Formula & Method & Result \\
\hline
C-type Lu$_{2}$O$_{3}$(110) grown on cubic Li$_{2}$Se(110) & r²SCAN+rVV10 with HSE06 band edges & VBO (Lu$_{2}$O$_{3}$ − Li$_{2}$Se) -1.77 eV; CBO (Lu$_{2}$O$_{3}$ − Li$_{2}$Se) 0.27 eV \\
Au(111)/C40-type TaSi$_{2}$(0001) & r²SCAN+rVV10 & work of separation (WoS) 2.80 J m⁻²; interfacial work of adhesion (bounded above by 2γ of the metal) 2.45 J m⁻²; wetting angle 0 deg; interfacial separation 2.17 angstrom \\